{"compound": "Ti3CrPd12", "space_group": "P4/mmm", "method": "r²SCAN", "3d orbital population per Ti atom (occupied states)": 2.6, "band center ε_3d − EF of occupied Ti states [eV]": -2.61, "3d orbital population per Cr atom (occupied states)": 4.8, "band center ε_3d − EF of occupied Cr states [eV]": -1.55, "4d orbital population per Pd atom (occupied states)": 9.3, "band center ε_4d − EF of occupied Pd states [eV]": -3.11}
{"compound": "Cs2NaGdI6", "space_group": "Fm-3m", "method": "r2SCAN+rVV10", "Nv at room temperature [cm⁻³]": 2.7e+20, "splitting between the top valence band and the next same-spin band [eV]": 0.00, "absolute VBM↑–VBM↓ separation [eV]": 0.01}
{"compound": "orthorhombic Y2ScRhGa3Sn2", "space_group": "Amm2, no. 38", "method": "r²SCAN", "C44 [GPa]": 37.4, "C55 [GPa]": 67.0, "C66 [GPa]": 70.7}
{"compound": "trigonal YPdPt2Si2", "space_group": "P-3m1, no. 164", "method": "r²SCAN", "lightness (L*)": 80, "a*": 1, "yellowness (b*)": 16, "chroma (C*ab)": 16}
{"compound": "Al8BC5", "space_group": "R-3m", "method": "r²SCAN", "C11 [GPa]": 271, "C12 [GPa]": 148, "C13 [GPa]": 73.3, "C33 [GPa]": 307, "C44 [GPa]": 106, "C14 [GPa]": 1.6}
{"compound": "orthorhombic TmNiSi2", "space_group": "Cmcm, no. 63", "method": "r²SCAN", "lightness (L*)": 75, "a*": -2, "yellowness (b*)": 3, "chroma (C*ab)": 4}
{"compound": "rhombohedral SrBiO3", "space_group": "R-3, no. 148", "method": "r²SCAN", "mh* (ab plane) [m0]": 0.93, "effective mass of holes in the c direction [m0]": 1.1}
{"compound": "monoclinic Ca3Ga2Cl8", "space_group": "C2/m, no. 12", "method": "r2SCAN with spin–orbit coupling", "valence-band spin splitting [meV]": 0.00, "valence-band linear Rashba/Dresselhaus spin-splitting coefficient [eV Å]": 0.00, "spin splitting ΔCB [meV]": 0.00, "CB spin-splitting coefficient α [eV Å]": 0.00}
{"compound": "olivine-type LiMnAsO4", "method": "HSE", "theoretical minimum vertical gap between the valence and conduction bands [eV]": 3.90}
{"compound": "NbSb", "space_group": "Cmcm", "method": "r²SCAN", "D(EF) with spin-orbit interaction [per eV per atom]": 0.44}
{"compound": "tetragonal Ni4Rh5", "space_group": "I4/mmm, no. 139", "method": "r²SCAN", "bare intraband plasma frequency ħω_p [eV]": 5.52, "minimum principal-axis bare plasma energy ħω_p,min [eV]": 5.25, "energy of the lowest-lying plasmon [eV]": 8.74, "localised surface plasmon Q factor (−ε1/ε2) for 633 nm light": 0.80, "total solar absorptance of an opaque surface [%]": 23, "VLT (10 nm film) [%]": 14}
{"compound": "monoclinic PtAu2Sn2Ge2", "space_group": "C2/m, no. 12", "system": "Sn-119 Mossbauer data", "method": "r²SCAN", "Sn IS vs. CaSnO3 or SnO2 [mm/s]": 2.33, "QS(Sn) [mm/s]": -1.43, "EFG Vzz (Sn) [×10²¹ V/m²]": 16.8, "electric field gradient asymmetry η at the tin nucleus": 0.40}
{"compound": "monoclinic Mo2Rh3Pt3", "space_group": "Pm, no. 6", "method": "r²SCAN", "C11 [GPa]": 443, "C12 [GPa]": 218, "C13 [GPa]": 201, "C22 [GPa]": 467, "C23 [GPa]": 211, "C33 [GPa]": 442}
{"compound": "orthorhombic AgAuP4", "space_group": "Cmmm, no. 65", "method": "r²SCAN", "bare intraband plasma frequency ħω_p [eV]": 4.32, "minimum principal-axis bare plasma energy ħω_p,min [eV]": 3.24, "energy of the lowest-lying plasmon [eV]": 16.51, "localised surface plasmon Q factor (−ε1/ε2) for 633 nm light": 0.11, "total solar absorptance of an opaque surface [%]": 52, "VLT (10 nm film) [%]": 46}
{"compound": "monoclinic Y2MnPdO6", "space_group": "P21/c, no. 14", "method": "r2SCAN+U", "theoretical dE_g^dir/d ln V [eV]": 0.28, "fractional change in magnetic moment per fractional change in volume": 0.20, "bulk modulus under hydrostatic loading [GPa]": 185}
{"compound": "NiSb2", "space_group": "Pnnm", "method": "r²SCAN", "density of states at the Fermi level [per eV per atom]": 0.42}
{"compound": "Nb2RuPdSn2", "space_group": "I-42d", "method": "r²SCAN", "theoretical minimum vertical gap between the valence and conduction bands [eV]": 0.81, "theoretical band gap including spin-orbit coupling [eV]": 0.74}
{"compound": "K3CdNi2F9", "space_group": "P-3m1", "method": "r2SCAN+U", "E_form [eV per atom]": -2.68}
{"compound": "C10H15N3O4", "space_group": "Pc", "method": "r2SCAN+rVV10", "electron effective mass along an axis tilted 16 degrees from [10−1] [m0]": 1.9, "electron effective mass along an axis tilted 14 degrees from [101] [m0]": 6.7}
{"compound": "monoclinic ErNbO4", "space_group": "C2/c, no. 15", "method": "r²SCAN", "average partial charge on erbium by Bader partitioning [e]": 2.27, "average partial charge on niobium by Bader partitioning [e]": 2.81, "average partial charge on oxygen by Bader partitioning [e]": -1.27}
{"compound": "C13H13ClN2O2", "space_group": "P21", "method": "HSE", "theoretical band gap [eV]": 4.03}
{"compound": "rhombohedral LaMn4S8", "space_group": "R-3m, no. 166", "method": "r²SCAN", "Bader volume averaged over La sites [Å³]": 22.8, "Bader volume averaged over Mn sites [Å³]": 9.7, "Bader volume averaged over S sites [Å³]": 28.1}
{"compound": "monoclinic NdPmBr3", "space_group": "C2/m, no. 12", "method": "r2SCAN+rVV10", "shortest Nd–Br distance [angstrom]": 2.92, "shortest Pm–Br distance [angstrom]": 2.96}
{"compound": "triclinic Sr2FeSbO6", "space_group": "P-1, no. 2", "method": "r2SCAN+U", "Bader volume averaged over Sr sites [Å³]": 15.7, "Bader volume averaged over Fe sites [Å³]": 7.4, "Bader volume averaged over Sb sites [Å³]": 8.6, "Bader volume averaged over O sites [Å³]": 12.9}